r2SCAN meta-GGA run on Σ37 (743)[-111] symmetric tilt grain boundary in bcc W (remark: not checked against measurements; may depend on the cell's size) finished: ideal fracture energy referenced to plain, relaxed crystal surfaces = 5.55 J m⁻²
r2SCAN meta-GGA run on Σ25 (430)[001] symmetric tilt grain boundary in diamond-cubic Si (remark: not checked against measurements; may depend on the cell's size) finished: ideal fracture energy referenced to plain, relaxed crystal surfaces = 2.72 J m⁻²